## CoFe [Imma, no. 74]
PBEsol results
density of electronic states g(E) within roughly 0.2 eV on either side of the Fermi level: 0.708 states/eV per atom
average vF: 3.734 10⁵ m/s
spin polarization near EF: -58.64 %
largest atomic spin magnetic moment: 2.592 μB
expt.: CoFe (Pm-3m): ordered moment = 2.9 μB (for Fe)

## LaNi₂P₂ [I4/mmm, no. 139]
RPBE results
density of electronic states g(E) within roughly 0.2 eV on either side of the Fermi level: 0.420 states/eV per atom

## Hg₃Sb [Pm3̄m, no. 221]
LDA results
remark: doubtful
density of electronic states g(E) within roughly 0.2 eV on either side of the Fermi level: 0.529 states/eV per atom
average vF: 8.276 10⁵ m/s

## ordered Zr₀.₅Ti₀.₅Ge [Cmmm, no. 65]
PBE results
density of electronic states g(E) within roughly 0.2 eV on either side of the Fermi level: 0.491 states/eV per atom
average vF: 3.382 10⁵ m/s